Crystal, Case, Functional, Remark, Activation barrier relative to the adsorbed reactants [eV], E_TS (relative to separated reactants) [eV], Back-reaction barrier [eV], Largest energy rise from any state to a later one on the reaction profile (overall barrier) [eV]
F/α-cristobalite SiO₂(101) at a coverage of 4.9 nm⁻², "etch step (*O)2SiF2 + CF3(g) → (*O)SiF2(CF3) + *O• (CF3• breaking the Si-O back bond, from the Si side; once the site has reacted with 1 HF), 1.63 nm² surface cell", RPBE//r2SCAN+rVV10, r2SCAN+rVV10 missed its lab check on barriers; a lower path may exist; semilocal DFT tends to lower or remove radicals' barriers, 2.36, 2.49, 0.28, 2.49